Calculated properties

With PBEsol, we obtain for ScSeS (P-1, No. 2) a volume of 20 Å³/atom.
With MACE-MPA-0 (machine-learned potential), we obtain for Pt_Ag in Ti2Pd3Ag (P4mm, No. 99) (substituted fraction x = 1/4) a substitution energy of -1.3 eV.
Calculations on MnRuCoSi (F-43m, No. 216) with r2SCAN yield a lattice constant a of 5.762 Å.
Calculations on Zn_Ni in Zr3Ni (Cmcm, No. 63) (substituted fraction x = 1/6) with r2SCAN yield a lattice constant a of 3.263 Å, a lattice constant b of 10.79 Å, a lattice constant c of 9.167 Å, a mean distance from the doped site to its 6 nearest neighbours of 2.751 Å and a change in volume per atom of 1.274 %.